Simulation summary

* GaB3N2Sb2 (space group Pmm2, No. 25): rVV10 calculated band gap 0.00 eV
* Ti3SrBa2O9 (space group Cmmm, No. 65): DFT-r2SCAN cell length a 5.618 Å, b lattice parameter 16.84 Å, c lattice constant 3.969 Å, theoretical density 5.749 g/cm3, mean nearest-neighbour (NN) spacing 2.142 Å, minimum first-shell distance around Ti 1.971 Å